Computed values

SiO₂ film on the Si(110) substrate, Si atom (bonded to 3 Si at 2.36 to 2.51 Å; 2.1 Å from the defect's centre; 4.4 Å into the Si from the interface) at a Si vacancy (charge 0; 4.8 Å into the Si from the interface) in a stack
functional: r2SCAN ΔSCF on HSE06 geometries
remark: atoms' shifts narrowly missed their lab check; one small model of the interface; the frozen core made Si's shifts 12% too large in test molecules
Si 2p BE shift vs. the same atom without the defect: 0.14 eV